First-principles data

r2SCAN+rVV10 predicts that a silicon dangling bond back-bonded to three carbon atoms near the interface of SiO₂ with the (112̄0) face of 4H-SiC (0.8 Å into the 4H-SiC from interface 1, total charge 0, reaction: Si• + H2 → Si-H + H) (remark: one path at one site in one model; the same calculation in HSE06 missed its lab check) has a forward barrier of 0.66 eV.

r2SCAN+rVV10 predicts that a Si dangling bond (backed by three O) near the interface of SiO2 on Si0.75Ge0.25(001) strained to Si (3.6 Å into the amorphous SiO2 from interface 2, total charge 0, reaction: Si-Cl + H2O → Si-OH + HCl) (remark: one path at one site in one model; the reactants have a lower arrangement; not checked against measurements) has a forward barrier of 1.13 eV and a reaction energy (final less initial state) of -0.17 eV.

HISS gives an O vacancy near the interface of amorphous Al2O3 on amorphous InGaZnO4 (6.6 Å into the amorphous InGaZnO4 from interface 2, total charge +1, reaction: H in the O vacancy → the vacancy + H on a nearby anion) (remark: one path at one site in one model; not checked against measurements) a forward barrier of 1.95 eV, a reverse barrier of 1.51 eV and a reaction energy (final less initial state) of 0.43 eV.

r2SCAN gives an N dangling bond (backed by two Si) near the interface of Si₃N₄ on the polar faces of Al₀.₂₅Ga₀.₇₅N (2.4 Å into the amorphous Si3N4 from interface 2, the N face, (000-1), of Al0.25Ga0.75N against Si3N4, total charge 0, reaction: N• + H2 → N-H + H) (remark: one path at one site in one model; an end point may not be fully relaxed; not checked against measurements) a forward barrier of 0.92 eV.

r2SCAN predicts that an O vacancy near the interface of monoclinic HfO₂ with its (001) face on amorphous SiO₂ (6.0 Å into the amorphous SiO2 from interface 1, total charge 0, reaction: Si-Si + H2 → Si-H + H-Si) (remark: one path at one site in one model; an end point may not be fully relaxed; the path dips below its start; the reactants have a lower arrangement; not checked against measurements) has a forward barrier of 2.41 eV and a reaction energy (final less initial state) of -0.10 eV.

HISS predicts that regular network O atom close to the interface in model 2 of amorphous SiO₂ on amorphous InGaZnO₄ (4.2 Å into the amorphous InGaZnO4 from interface 1, total charge +1, reaction: O-H → H on another O, sought towards the channel's middle) (remark: one path at one site in one model; an end point may not be fully relaxed; more than one step, with one saddle converged; not checked against measurements) has a forward barrier of 0.41 eV and a reverse barrier of 1.18 eV.

HSE06 gives an O_3≡Si• defect near the SiO₂/Si(001) interface (model 2) (2.6 Å into the amorphous SiO2 from interface 1, total charge 0, reaction: among the atoms of Si• + HCl, a step that breaks H-Cl and Si-H and forms Si-H and Si-Cl) (remark: one path at one site in one model; a more direct path may be much lower; the dangling bond's spin starts on another atom; not checked against measurements) a forward barrier of 1.24 eV and a reverse barrier of 0.81 eV.

r2SCAN predicts that a •Si≡Si_3 centre near the interface of Si(001)/SiO₂/HfO₂ (0.6 Å into the Si from interface 4, the lower (001) face of Si against SiO2, total charge 0, reaction: Si-H → H in one of that atom's back bonds) (remark: one path at one site in one model; the same calculation in HSE06 missed its lab check) has a forward barrier of 1.43 eV, a reverse barrier of 0.19 eV and a reaction energy (final less initial state) of 1.23 eV.

LC-ωPBE gives an N DB with two Si back bonds and one Ga back bond near the Si₃N₄/GaN interfaces on the polar faces (1.4 Å into the amorphous Si3N4 from interface 1, the Ga face, (0001), of GaN against Si3N4, total charge 0, reaction: N• + H2 → N-H + H) (remark: one path at one site in one model; the dangling bond's spin starts on another atom; not checked against measurements) a forward barrier of 0.71 eV, a reverse barrier of 0.81 eV and a reaction energy (final less initial state) of -0.11 eV.